1. Mg$_{2}$PtGa (space group F$\bar{4}$3m): WC density of states within about 0.2 eV of the Fermi level 0.269 states/eV per atom, mean Fermi velocity 10.02 10⁵ m/s
2. PbHg$_{2}$SnO$_{5}$ (space group P3m1): PBE+D3(BJ) density of states within about 0.2 eV of the Fermi level 0.188 states/eV per atom
3. ordered Si$_{2.5}$Ge$_{0.5}$C$_{2}$ (space group Imm2), ε$_{biax}$ = -2.25% in the (001) plane, all other strains zero: r2SCAN density of states within about 0.2 eV of the Fermi level 0.082 states/eV per atom, mean in-plane stress, positive in tension -10.53 GPa
4. Ni$_{6}$InAs (space group P4/mmm), biaxially strained by +2.4% in the (100) plane: PBEsol (remark: doubtful) density of states within about 0.2 eV of the Fermi level 0.598 states/eV per atom
5. MnPdPtNi (space group Pmmm): PBE (remark: doubtful) density of states within about 0.2 eV of the Fermi level 0.901 states/eV per atom, mean Fermi velocity 3.131 10⁵ m/s, spin polarisation near the Fermi level -8.44 %
6. Mn$_{2}$Ni$_{2}$N (space group Cmmm), external pressure of 12 GPa: PBE density of states within about 0.2 eV of the Fermi level 0.735 states/eV per atom, spin polarisation near the Fermi level -26.50 %, largest spin moment on one atom 2.612 μB
7. Mn$_{2}$Sb$_{2}$O$_{5}$ (space group P$\bar{3}$m1), external pressure of 4.5 GPa: MS2 (remark: doubtful: the average over energy may be far from the value at the Fermi level itself, and can even change the other way) density of states within about 0.2 eV of the Fermi level 0.096 states/eV per atom, spin polarisation near the Fermi level 77.18 %
8. Zr3CN2 (space group P-3m1), +2.25% uniaxial strain along [1-100]: PBE density of states within about 0.2 eV of the Fermi level 0.296 states/eV per atom
9. AuPdIn (space group F$\bar{4}$3m): PBEsol density of states within about 0.2 eV of the Fermi level 0.441 states/eV per atom, mean Fermi velocity 9.600 10⁵ m/s, Drude plasma energy (mean over directions) 7.466 eV, resistivity times mean free path, ρλ (mean over directions) 8.737 10⁻¹⁶ Ω m²
10. CSi$_{9}$ (space group I$\bar{4}$m2): revTPSS (remark: doubtful) density of states within about 0.2 eV of the Fermi level 0.046 states/eV per atom
11. ordered Si$_{1.5}$Ge$_{0.5}$C (space group Imm2): PBEsol density of states within about 0.2 eV of the Fermi level 0.133 states/eV per atom
12. TiSi (space group P63/mmc): r2SCAN (remark: doubtful) density of states within about 0.2 eV of the Fermi level 0.345 states/eV per atom
13. ordered Zr$_{0.25}$Ti$_{0.75}$Si (space group Pm), uniaxially strained by -1.2% along [100]: PBEsol density of states within about 0.2 eV of the Fermi level 0.291 states/eV per atom, energy relative to the unstrained cell 1.908 meV/atom, uniaxial stress, positive in tension -3.413 GPa
14. LiScZn4Ge4 (space group P4mm): r2SCAN density of states within about 0.2 eV of the Fermi level 0.264 states/eV per atom
15. Ta$_{2}$NbC$_{3}$ (space group P$\bar{6}$): PBE density of states within about 0.2 eV of the Fermi level 0.664 states/eV per atom
16. TaTiRu2Rh2Co2 (space group Pmmm), -1.2% biaxial strain in the (001) plane: PBEsol density of states within about 0.2 eV of the Fermi level 1.065 states/eV per atom, energy relative to the unstrained cell 4.937 meV/atom, mean in-plane stress, positive in tension -4.751 GPa
17. Zr$_{4}$CN$_{3}$ (space group Cmmm), biaxially strained by +1.5% in the (001) plane: PBEsol density of states within about 0.2 eV of the Fermi level 0.289 states/eV per atom
18. TaRuZn$_{2}$ (space group Fm$\bar{3}$m): PBEsol density of states within about 0.2 eV of the Fermi level 0.408 states/eV per atom, mean Fermi velocity 5.150 10⁵ m/s
19. MnFe$_{3}$ (space group P2/m), shear strain of +2.25% between the [001] and [010] directions: LDA (VWN) density of states within about 0.2 eV of the Fermi level 1.177 states/eV per atom, mean Fermi velocity 2.572 10⁵ m/s, spin polarisation near the Fermi level 36.80 %, largest spin moment on one atom 2.063 μB
20. VWS₂Te₂, 2D sheet, in-plane εxx = εyy = -1.5%: r2SCAN density of states within about 0.2 eV of the Fermi level 0.330 states/eV per atom, spin polarisation near the Fermi level -38.60 %, largest spin moment on one atom 0.800 μB
21. TiMo (space group R$\bar{3}$m), external pressure of 3 GPa: r2SCAN density of states within about 0.2 eV of the Fermi level 1.121 states/eV per atom, mean Fermi velocity 4.356 10⁵ m/s
22. ordered Hf$_{0.5}$Zr$_{0.5}$Si$_{0.75}$Ge$_{0.25}$ (space group Pm), biaxially strained by -1.2% in the (001) plane: PBE density of states within about 0.2 eV of the Fermi level 0.266 states/eV per atom
23. WRu$_{2}$Al (space group Fm$\bar{3}$m): PBE density of states within about 0.2 eV of the Fermi level 1.020 states/eV per atom, mean Fermi velocity 2.470 10⁵ m/s
24. AuIn3 (space group C2/m), -0.75% biaxial strain in the (001) plane: PW91 density of states within about 0.2 eV of the Fermi level 0.439 states/eV per atom, mean in-plane stress, positive in tension -0.331 GPa
25. Mn6SnGeC2 (space group P4/mmm), -4.5% biaxial strain in the (001) plane, other dimensions held: PBEsol density of states within about 0.2 eV of the Fermi level 0.644 states/eV per atom, spin polarisation near the Fermi level -35.59 %, largest spin moment on one atom 1.002 μB, energy relative to the unstrained cell 99.58 meV/atom, mean in-plane stress, positive in tension -36.56 GPa
26. CaNaO$_{2}$ (space group P4/mmm): PBEsol density of states within about 0.2 eV of the Fermi level 1.592 states/eV per atom, mean Fermi velocity 1.024 10⁵ m/s, shear modulus (Hill average) 34.70 GPa, Young's modulus (Hill average) 91.23 GPa, elastic constant C11 131.6 GPa, elastic constant C12 74.63 GPa
27. ordered NiSi$_{0.25}$Ge$_{0.75}$ (space group Pm), uniaxially strained by +2% along [001]: PBEsol density of states within about 0.2 eV of the Fermi level 0.316 states/eV per atom, energy relative to the unstrained cell 1.872 meV/atom, uniaxial stress, positive in tension 2.564 GPa
28. V$_{6}$GaSn (space group Pm$\bar{3}$), non-spin-polarized: PW91 density of states within about 0.2 eV of the Fermi level 1.774 states/eV per atom
29. Co$_{4}$Al$_{3}$Si (space group R3), biaxially strained by +1.6% in the (0001) plane: LDA density of states within about 0.2 eV of the Fermi level 0.862 states/eV per atom, spin polarisation near the Fermi level -16.94 %, largest spin moment on one atom 0.512 μB
30. ZrNiGe2 (space group Pmn21), -1% biaxial strain in the (010) plane: PBEsol density of states within about 0.2 eV of the Fermi level 0.382 states/eV per atom, energy relative to the unstrained cell 2.247 meV/atom, mean in-plane stress, positive in tension -2.160 GPa
31. ordered Ta$_{0.5}$Nb$_{0.5}$Co$_{3}$ (space group P4/mmm), ε$_{biax}$ = +1.6% in the (001) plane, all other strains zero: PBEsol density of states within about 0.2 eV of the Fermi level 1.051 states/eV per atom, mean in-plane stress, positive in tension 8.998 GPa
32. HfNb2O6 (space group C2), on the lattice of HfTi2O6: r2SCAN density of states within about 0.2 eV of the Fermi level 0.600 states/eV per atom